Simulation summary

When trigonal Tm$_3$N$_2$S (P$\bar{3}$m1) is calculated with r²SCAN (remark: 4f levels left out), the theoretical band gap E$_g$ is 0.00 eV.
When monoclinic Ba$_3$In$_2$P$_4$ (C2/c) is calculated with HSE06, the theoretical band gap E$_g$ is 1.84 eV.
We ran r²SCAN on tetragonal LiTbSb$_2$ (P4/nmm) (remark: 4f levels left out) and found that its theoretical band gap E$_g$ is 0.00 eV.
When LiGeSbTe3 (Imm2) is calculated with HSE06, the theoretical band gap E$_g$ is 0.00 eV.